Computed values

crystal & space group & functional & bulk modulus B$_0$ [GPa] & lab value \\
\hline
CrFeTe$_2$ & P3m1 & PET-OMat-S (machine-learned potential) & 50 & - \\
InAlO$_3$ & R3m & PBEsol & 197 & - \\
B$_4$P$_3$N & Pm$\bar{3}$m & MACE-MPA-0 (machine-learned potential) & 171 & - \\
Zn$_2$NCl & R3m & PBE+D3(BJ) & 49 & - \\
ordered In$_{0.5}$Ga$_{0.5}$Bi & P3m1 & PET-OMAD-S (machine-learned potential) & 36 & - \\
α-aluminium oxide & R$\bar{3}$c & PBEsol & 242 & bulk modulus = 253 GPa (trigonal) \\
Hg$_2$ZnS$_3$ & Imm2 & r2SCAN & 64 & - \\
GeC$_3$Si$_{12}$ & I$\bar{4}$m2 & PET-MAD-S 1.6 (machine-learned potential) & 113 & - \\
Al$_2$S$_3$ (aluminium sulphide) & R$\bar{3}$c & r2SCAN+rVV10 & 108 & - \\
ordered Ba$_{0.25}$Sr$_{0.75}$ & Fm$\bar{3}$m & PET-MAD-S 1.6 (machine-learned potential) & 11 & - \\
ordered Cd$_{0.2}$Zn$_{0.8}$S$_{0.8}$Se$_{0.2}$ & R3m & PET-OMAD-S (machine-learned potential) & 68 & - \\
Zn2SiGeN4 & Pc & PET-MAD-S 1.6 (machine-learned potential) & 190 & - \\
ordered Sr$_{1.5}$Ca$_{1.5}$AuZn$_{0.5}$Hg$_{0.5}$ & Amm2 & PET-OMAD-S (machine-learned potential) & 32 & - \\
ZrTe & P-6m2 & PBE & 95 & - \\
Sn4GeCSi10 & Pm & GFN1-xTB (tight binding) & 69 & - \\
ordered Hg$_{0.5}$Zn$_{0.5}$Se$_{0.5}$Te$_{0.25}$S$_{0.25}$ & R3m & SevenNet-l3i5 (machine-learned potential) & 45 & - \\